Within mBEEF, a (1 0 0) slab of AlAg₂BSe₄ (space group I-4) (11.5-Å-thick slab) is found to have a CBM depth below vacuum of 4.9 eV.
Within hybrid DFT (HSE06), Pd2P (space group Fm-3m) is found to have a near-Fermi-level density of states (DOS, window half-width ≈ 0.2 eV) of 0.521 states/eV per atom and an average Fermi velocity of 7.589 10⁵ m/s.
Co₂LaGeN (space group Cmcm) was studied in MACE-MPA-0 (machine-learned potential), where its G_Hill equals 55.30 GPa, its VRH Young's modulus equals 143.0 GPa, its Poisson's ratio ν_H in the Hill approximation equals 0.293, its v_L (polycrystal) equals 4.862 km s⁻¹, its v_t (polycrystal) equals 2.630 km s⁻¹ and its θ_D^el equals 360.3 K.
Within MACE-MPA-0 (machine-learned potential), Zr₅HfO₆ (space group P-62m) (remark: doubtful: it relaxed to a cell whose proportions differ from the given one's by over 8%) is found to have an average volume per atom of 13 Å^3/atom.
A sheet of CaPS₃ (space group C2/m) (2 monolayers) was studied in rev-vdW-DF2, where its optical absorption of the free-standing film at λ = 589 nm equals 0.000 % and its optical absorption of the free-standing film at λ = 193 nm equals 21.96 %.
The Ti_V defect in WV₂HfO₁₀ (space group P4) (sublattice concentration 1/4) was studied in DFT (r2SCAN), where its total spin moment per cell equals 1 μB and its largest local spin magnetic moment μ_spin equals 0.312 μB.
A vanadium atom occupying a Te lattice site in β-TeO₃ (sublattice concentration 1/8) was studied in DFT-PBEsol, where its total spin moment per cell equals 1 μB and its largest local spin magnetic moment μ_spin equals 0.103 μB.
The Na_Pb defect (next to 6 Se) in Pb₅Se₂Te₃ (space group C2/m) (sublattice concentration 1/15) was studied in DFT (r2SCAN), where its a equals 7.791 Å, its unit-cell parameter b equals 4.490 Å, its length of lattice vector c equals 18.60 Å, its average distance from the dopant site to its 6 nearest neighbors equals 3.122 Å and its relative change in mean atomic volume equals -1.248 %.
The Zr_Sr defect (4-fold site) in Mg₂Sr₃ (space group P4/mbm) (sublattice concentration 1/18) was studied in r²SCAN+SOC, where its near-Fermi-level density of states (DOS, window half-width ≈ 0.4 eV) equals 1.024 states/eV per atom.
Within SevenNet-l3i5 (machine-learned potential), Ni₄Nb₂TiZrSi₈ (space group I4mm) is found to have a G_Hill of 71.61 GPa, a VRH Young's modulus of 189.8 GPa, a highest Gamma-point phonon wavenumber of the calculated cell of 423.3 cm-1, a mixing enthalpy with respect to P4mm TiNbNi₂Si₄ and P4mm ZrNbNi₂Si₄ of 3.799 meV per atom, a Poisson's ratio ν_H in the Hill approximation of 0.325 and a v_L (polycrystal) of 6.914 km s⁻¹.
Within DFT-PBEsol, a neutral S-on-Te antisite in MgCdSTe (space group Pmm2) (32-atom cell) is found to have a calculated widest gap in the density of states around E_F of 1.050 eV and a calculated electronic gap between occupied and empty levels of 1.050 eV.
Within hybrid DFT (HSE06), Sn3Si3N8 (space group Imm2) is found to have a v_t (polycrystal) of 4.593 km s⁻¹ and a θ_D^el of 693.5 K.
Cu₂BaSi (space group C2/m) was studied in PBEsol+D3(BJ), where its near-Fermi-level density of states (DOS, window half-width ≈ 0.4 eV) equals 0.442 states/eV per atom.
A (0 0 1) slab of Ga₂Co (space group Cmcm) (6.9-Å-thick slab) was studied in r²SCAN+rVV10, where its near-Fermi-level density of states (DOS, window half-width ≈ 0.2 eV) equals 0.643 states/eV per atom.
Within DFT (r2SCAN), the (110) surface of ScPt2Zn (space group P4/mmm) (9.3 Å film) is found to have a surface formation energy of 1.2 J/m^2.
Within PET-OMAD-S (machine-learned potential), MoW₂ZrSe₅S₃ (space group Pm) (remark: doubtful: it includes the strain energy of another functional's geometry) is found to have an E_f of -0.8 eV per atom.